Relaxed structures from a DFT study of CH3F adsorbed on Si-terminated ZrSi2(021) (axes c < a < b)

They can include metastable forms and reference structures, such as a clean host or a free molecule. Learned potentials proposed many of the starting structures, and made any amorphous part.

A slab (CFH3Si36Zr18), relaxed in rev-vdW-DF2 with the first 30 atoms held:
59
Lattice="9.9472 0 0 -3.7619 9.2084 0 0 0 25" pbc="T T F"
Si 2.498 0.55 6
Si 4.559 3.619 6
Si 6.621 6.689 6
Si 7.399 1.712 6.352
Si -0.487 4.781 6.352
Si 1.575 7.851 6.352
Zr 9.669 0.187 7.045
Zr 1.783 3.256 7.045
Zr 3.845 6.326 7.045
Zr 4.782 1.242 7.301
Zr 6.844 4.311 7.301
Zr -1.041 7.381 7.301
Si -0.833 2.787 7.994
Si 1.229 5.856 7.994
Si 3.291 8.926 7.994
Si 2.007 0.879 8.345
Si 4.068 3.949 8.345
Si 6.13 7.018 8.345
Si 5.917 2.707 9.291
Si -1.969 5.777 9.291
Si 0.093 8.846 9.291
Si 8.756 0.8 9.642
Si 0.871 3.869 9.642
Si 2.932 6.939 9.642
Zr 3.141 2.345 10.335
Zr 5.202 5.414 10.335
Zr -2.683 8.484 10.335
Zr 6.14 0.33 10.591
Zr 8.202 3.4 10.591
Zr 0.316 6.469 10.591
Si 0.512 1.879 11.278
Si 2.572 4.955 11.302
Si 4.64 8.024 11.277
Si 5.397 3.057 11.653
Si -2.479 6.127 11.659
Si -0.425 9.186 11.659
Si 7.224 1.83 12.588
Si -0.642 4.899 12.598
Si 1.408 7.949 12.596
Si 2.246 2.937 12.998
Si 4.317 6.018 13.001
Si -3.557 9.069 13.018
Zr 4.557 1.395 13.614
Zr 6.618 4.462 13.617
Zr -1.254 7.523 13.649
Zr -0.399 2.487 13.866
Zr 3.731 8.638 13.858
Zr 1.676 5.554 13.986
Si 3.933 4.035 14.445
Si 1.82 1.018 14.537
Si 5.929 7.139 14.541
Si 7.019 1.966 14.925
Si -0.904 5.02 14.926
Si 1.194 8.149 14.922
F 1.81 5.405 16.524
H 3.756 5.243 17.132
H 3.004 6.881 17.288
C 2.854 5.802 17.414
H 2.511 5.55 18.424

A slab (CFH3Si36Zr18), relaxed in rev-vdW-DF2 with the first 30 atoms held:
59
Lattice="9.9472 0 0 -3.7619 9.2084 0 0 0 25" pbc="T T F"
Si 2.498 0.55 6
Si 4.559 3.619 6
Si 6.621 6.689 6
Si 7.399 1.712 6.352
Si -0.487 4.781 6.352
Si 1.575 7.851 6.352
Zr 9.669 0.187 7.045
Zr 1.783 3.256 7.045
Zr 3.845 6.326 7.045
Zr 4.782 1.242 7.301
Zr 6.844 4.311 7.301
Zr -1.041 7.381 7.301
Si -0.833 2.787 7.994
Si 1.229 5.856 7.994
Si 3.291 8.926 7.994
Si 2.007 0.879 8.345
Si 4.068 3.949 8.345
Si 6.13 7.018 8.345
Si 5.917 2.707 9.291
Si -1.969 5.777 9.291
Si 0.093 8.846 9.291
Si 8.756 0.8 9.642
Si 0.871 3.869 9.642
Si 2.932 6.939 9.642
Zr 3.141 2.345 10.335
Zr 5.202 5.414 10.335
Zr -2.683 8.484 10.335
Zr 6.14 0.33 10.591
Zr 8.202 3.4 10.591
Zr 0.316 6.469 10.591
Si 0.512 1.879 11.277
Si 2.572 4.953 11.302
Si 4.64 8.024 11.278
Si 5.396 3.056 11.653
Si -2.479 6.128 11.659
Si -0.424 9.186 11.659
Si 7.223 1.829 12.588
Si -0.641 4.899 12.596
Si 1.407 7.95 12.598
Si 2.247 2.936 13.001
Si 4.315 6.019 12.998
Si -3.556 9.072 13.018
Zr 4.557 1.394 13.617
Zr 6.617 4.462 13.614
Zr -1.254 7.524 13.649
Zr -0.401 2.488 13.858
Zr 3.732 8.637 13.866
Zr 1.677 5.557 13.986
Si 3.937 4.041 14.445
Si 1.818 1.02 14.542
Si 5.931 7.138 14.537
Si 7.02 1.967 14.925
Si -0.907 5.021 14.922
Si 1.197 8.146 14.926
F 1.863 5.484 16.523
H 2.756 3.748 17.132
H 0.954 3.812 17.273
C 1.891 4.364 17.41
H 1.984 4.774 18.422

A slab (CFH3Si36Zr18), relaxed in rev-vdW-DF2 with the first 30 atoms held:
59
Lattice="9.9472 0 0 -3.7619 9.2084 0 0 0 25" pbc="T T F"
Si 2.498 0.55 6
Si 4.559 3.619 6
Si 6.621 6.689 6
Si 7.399 1.712 6.352
Si -0.487 4.781 6.352
Si 1.575 7.851 6.352
Zr 9.669 0.187 7.045
Zr 1.783 3.256 7.045
Zr 3.845 6.326 7.045
Zr 4.782 1.242 7.301
Zr 6.844 4.311 7.301
Zr -1.041 7.381 7.301
Si -0.833 2.787 7.994
Si 1.229 5.856 7.994
Si 3.291 8.926 7.994
Si 2.007 0.879 8.345
Si 4.068 3.949 8.345
Si 6.13 7.018 8.345
Si 5.917 2.707 9.291
Si -1.969 5.777 9.291
Si 0.093 8.846 9.291
Si 8.756 0.8 9.642
Si 0.871 3.869 9.642
Si 2.932 6.939 9.642
Zr 3.141 2.345 10.335
Zr 5.202 5.414 10.335
Zr -2.683 8.484 10.335
Zr 6.14 0.33 10.591
Zr 8.202 3.4 10.591
Zr 0.316 6.469 10.591
Si 0.51 1.884 11.302
Si 2.578 4.955 11.278
Si 4.636 8.017 11.277
Si 5.406 3.058 11.659
Si -2.486 6.117 11.659
Si -0.427 9.195 11.653
Si 7.244 1.829 12.596
Si -0.655 4.881 12.598
Si 1.399 7.968 12.588
Si 2.253 2.949 12.998
Si 4.33 6.002 13.018
Si -3.576 9.075 13.001
Zr 4.555 1.392 13.614
Zr 6.632 4.455 13.649
Zr -1.266 7.534 13.617
Zr 1.67 5.568 13.866
Zr 3.723 8.627 13.858
Zr -0.385 2.487 13.986
Si 1.875 0.972 14.446
Si 3.869 4.069 14.537
Si 5.942 7.159 14.541
Si 6.978 1.952 14.922
Si -0.865 5.077 14.926
Si 1.196 8.106 14.925
F -0.197 2.418 16.524
H 0.681 0.672 17.126
H 8.829 0.761 17.293
C -0.171 1.301 17.414
H -0.057 1.712 18.423

A slab (CFH3Si36Zr18), relaxed in rev-vdW-DF2 with the first 30 atoms held:
59
Lattice="9.9472 0 0 -3.7619 9.2084 0 0 0 25" pbc="T T F"
Si 2.498 0.55 6
Si 4.559 3.619 6
Si 6.621 6.689 6
Si 7.399 1.712 6.352
Si -0.487 4.781 6.352
Si 1.575 7.851 6.352
Zr 9.669 0.187 7.045
Zr 1.783 3.256 7.045
Zr 3.845 6.326 7.045
Zr 4.782 1.242 7.301
Zr 6.844 4.311 7.301
Zr -1.041 7.381 7.301
Si -0.833 2.787 7.994
Si 1.229 5.856 7.994
Si 3.291 8.926 7.994
Si 2.007 0.879 8.345
Si 4.068 3.949 8.345
Si 6.13 7.018 8.345
Si 5.917 2.707 9.291
Si -1.969 5.777 9.291
Si 0.093 8.846 9.291
Si 8.756 0.8 9.642
Si 0.871 3.869 9.642
Si 2.932 6.939 9.642
Zr 3.141 2.345 10.335
Zr 5.202 5.414 10.335
Zr -2.683 8.484 10.335
Zr 6.14 0.33 10.591
Zr 8.202 3.4 10.591
Zr 0.316 6.469 10.591
Si 0.514 1.881 11.281
Si 2.576 4.951 11.28
Si 4.638 8.021 11.281
Si 5.394 3.057 11.664
Si -2.49 6.128 11.664
Si -0.429 9.198 11.666
Si 7.224 1.828 12.589
Si -0.662 4.899 12.596
Si 1.4 7.969 12.595
Si 2.26 2.936 13.002
Si 4.323 6.007 13.004
Si -3.564 9.073 13.005
Zr 4.562 1.393 13.643
Zr 6.623 4.46 13.636
Zr -1.263 7.53 13.641
Zr -0.395 2.491 13.874
Zr 1.669 5.561 13.87
Zr 3.729 8.632 13.875
Si 1.816 1.007 14.53
Si 3.877 4.075 14.526
Si 5.939 7.146 14.531
Si 7.029 1.964 14.933
Si -0.859 5.032 14.933
Si 1.202 8.101 14.934
H 6.737 4.877 17.358
H 5.042 4.319 17.613
F 6.495 2.901 17.812
C 6.08 4.234 17.963
H 6.157 4.501 19.026

A slab (CFH3Si36Zr18), relaxed in rev-vdW-DF2 with the first 30 atoms held:
59
Lattice="9.9472 0 0 -3.7619 9.2084 0 0 0 25" pbc="T T F"
Si 2.498 0.55 6
Si 4.559 3.619 6
Si 6.621 6.689 6
Si 7.399 1.712 6.352
Si -0.487 4.781 6.352
Si 1.575 7.851 6.352
Zr 9.669 0.187 7.045
Zr 1.783 3.256 7.045
Zr 3.845 6.326 7.045
Zr 4.782 1.242 7.301
Zr 6.844 4.311 7.301
Zr -1.041 7.381 7.301
Si -0.833 2.787 7.994
Si 1.229 5.856 7.994
Si 3.291 8.926 7.994
Si 2.007 0.879 8.345
Si 4.068 3.949 8.345
Si 6.13 7.018 8.345
Si 5.917 2.707 9.291
Si -1.969 5.777 9.291
Si 0.093 8.846 9.291
Si 8.756 0.8 9.642
Si 0.871 3.869 9.642
Si 2.932 6.939 9.642
Zr 3.141 2.345 10.335
Zr 5.202 5.414 10.335
Zr -2.683 8.484 10.335
Zr 6.14 0.33 10.591
Zr 8.202 3.4 10.591
Zr 0.316 6.469 10.591
Si 0.516 1.884 11.277
Si 2.574 4.948 11.277
Si 4.634 8.023 11.305
Si 5.399 3.048 11.659
Si -2.489 6.127 11.653
Si -0.418 9.197 11.659
Si 7.232 1.81 12.597
Si -0.663 4.9 12.587
Si 1.421 7.968 12.596
Si 2.266 2.932 13.016
Si 4.305 6.006 12.999
Si -3.57 9.091 12.999
Zr 4.568 1.386 13.647
Zr 6.619 4.465 13.615
Zr -1.269 7.532 13.615
Zr -0.391 2.5 13.862
Zr 1.662 5.556 13.862
Zr 3.736 8.626 13.986
Si 5.999 7.107 14.441
Si 1.808 1.002 14.539
Si 3.879 4.086 14.539
Si 7.019 2.014 14.921
Si -0.866 5.036 14.924
Si 1.152 8.089 14.92
F 4.082 8.401 16.49
H 7.032 0.71 17.598
H 2.406 8.329 17.66
C 3.383 8.829 17.657
H 3.998 8.528 18.512
